First-principles data

NiMnS2 (space group #186)
functional: r²SCAN+rVV10
crystal density: 4.85 g cm⁻³
energy above the convex hull of competing phases: 10 meV atom⁻¹
atomization energy per atom: 4.43 eV per atom